Calculated properties

formula  symmetry  functional  effective paramagnetic moment μ$_{eff}$ of the isolated f-electron ion at room temperature [μB]
UCo$_2$P$_2$  No. 129  the free ion's multiplets  3.7
Sr2YbTaO6  P21/c  the free ion's multiplets  4.5
cubic perovskite CsEuCl$_3$  -  the free ion's multiplets  7.9
Li$_3$EuBi$_2$  No. 164  the free ion's multiplets  7.9
Bi2ScU3Te3  P63/mcm  the free ion's multiplets  3.8
AgTmTe2  P3m1  the free ion's multiplets  7.6
Ba2EuBiO6  Fm-3m  the free ion's multiplets  3.1
AgErS2  I41md  the free ion's multiplets  9.6
Cm$_2$Mn$_2$Ga  No. 71  the free ion's multiplets  7.7
Yb$_3$O$_4$Cl  No. 123  the free ion's multiplets  4.5
CeMgGa  P-62m  the free ion's multiplets  2.6
EuFe$_2$P$_2$  No. 139  the free ion's multiplets  7.9
SmScSb  No. 139  the free ion's multiplets  1.6
Na$_5$EuO$_4$  No. 111  the free ion's multiplets  3.1
YbAsO4  I41/a  the free ion's multiplets  4.5
SmZrSb  I4/mmm  the free ion's multiplets  1.6
Sm$_4$N  No. 221  the free ion's multiplets  1.6
Sm$_5$CuBi$_3$  No. 189  the free ion's multiplets  1.6
Sm5CuPb3  P63/mcm  the free ion's multiplets  1.6
SmGa  Cmcm  the free ion's multiplets  1.6
Eu$_2$Ta$_2$O$_7$Cl$_2$  No. 12  the free ion's multiplets  3.1